Computed values

Hf2PtS4Se2 (space group P3m1); vdW-DF3-opt1; m_e*: 0.58 mₑ
Ti3SeS (space group Cmcm); r²SCAN; theoretical band-gap energy: 0.00 eV
LiPbN (space group P63mc); LDA; atomic volume: 15.9 Å3/atom
NaLiCu2Br4 (space group I222); PBEsol (remark: doubtful: it relaxed to a cell whose proportions differ from the given one's by over 8%); bulk modulus B_0: 14 GPa
TiNiCuSi2 (space group I-4m2); WC; density of states N(E) averaged over approximately E_F ± 0.2 eV: 0.382 states/eV per atom
Cd3STe2 (space group Imm2), -1% biaxial strain parallel to (001); HSE06; frequency of the lowest Γ-point optical mode (negative values denote imaginary frequencies): 38.02 cm⁻¹
LaSi2Al2 (space group I4/mmm); PBEsol; atomic volume: 18.8 Å3/atom
ordered K0.5Na0.5SbO2 (space group C2); MACE-MPA-0 (machine-learned potential); atomic volume: 19.0 Å3/atom
TaNb2N3 (space group P31m); r2SCAN+SOC; ΔH_f: -0.90 eV/atom
Y3Tl3S3TeSe2 (space group Cm); PBEsol; atomic volume: 27.3 Å3/atom
ordered Cs0.5Rb0.5K2TeH (space group I4/mmm); PBEsol; harmonic mean of the directional hole effective masses: 0.686 mₑ; Hill shear modulus: 10.98 GPa; Hill-averaged Young's modulus: 26.69 GPa; highest Γ-point phonon frequency of the simulation cell: 860.7 cm⁻¹; ν (Hill average): 0.215; polycrystalline longitudinal sound velocity: 3.050 km/s
MoRu3Si2 (space group P4/mmm); HSE12s; theoretical band-gap energy: 0.00 eV
PtCoO2 (space group R-3m), -1.5% biaxial strain parallel to (10-10); r2SCAN+SOC; elastic strain energy: 8.696 meV atom⁻¹; average of the two in-plane principal stresses (tension taken as positive): -9.263 GPa
AlBN2 (space group Cm), -1.5% biaxial strain in the (001) plane; rev-vdW-DF2 (remark: without LO-TO splitting); ω_max(Γ): 1132 cm⁻¹
HfSnO4 (space group Cmmm), -3% biaxial strain in the (001) plane; HSE06+BSE; index of refraction at 589 nm (excitons included): 2.067
AgCuAl2S2Te2 (space group C2); r²SCAN; atomic volume: 24.1 Å3/atom